{"compound": "amorphous InGaZnO4 of low density (5.24 g/cm³)", "system": "In atom (bonded to 5 O at 2.05 to 2.29 Å), defect-free, quenched sample 2", "method": "r²SCAN", "remark": "such values missed their lab check, which had only other elements; a learned potential made the glass", "¹¹⁵In quadrupolar coupling constant C_Q [MHz]": -189, "electric-field-gradient (EFG) asymmetry η": 0.38}
{"compound": "amorphous multicomponent oxide with In, Ga and Zn cations in a mole ratio of 5:1:3", "system": "In atom (bonded to 7 O; to 6 O without the defect; 3.54 Å from the defect) at an O vacancy (charge +2; the missing O was bonded to 2 In and 1 Zn; nearest metals Zn at 2.0 Å, In at 2.4 Å, In at 2.5 Å, In at 3.4 Å and In at 3.5 Å)", "method": "LAK on r2SCAN geometries", "remark": "such values missed their lab check, which had only other elements; a learned potential made the glass", "¹¹⁵In quadrupolar coupling constant C_Q [MHz]": 144}